Simulation summary

Mg2AlO2(BO3) in Pbam
functional: r²SCAN
shear modulus μ: 102 GPa
modulus of elasticity: 259 GPa
Poisson's ratio ν: 0.26
mass density: 3.44 g/cm3
bulk modulus under hydrostatic loading: 181 GPa
universal anisotropy index A^U: 1.1

Sc6SnSe4 in Cmcm
functional: r²SCAN
magnetic moment per atom: 0.0 μB per atom

zinc fluoborate in C2/m
functional: r2SCAN+rVV10
single-crystal elastic constant C11: 32.0 GPa
single-crystal elastic constant C12: 13.3 GPa
single-crystal elastic constant C13: 16.8 GPa
single-crystal elastic constant C22: 19.3 GPa
single-crystal elastic constant C23: 20.7 GPa
single-crystal elastic constant C33: 83.7 GPa

C4H3ClO4 in P21/c
functional: r2SCAN+rVV10
electric field gradient Vzz at Cl: 36.4 ×10²¹ V/m²
EFG asymmetry parameter η at the Cl site: 0.20
abs(CQ) for Cl: 72.0 MHz
highest ν_NQR(Cl): 36.2 MHz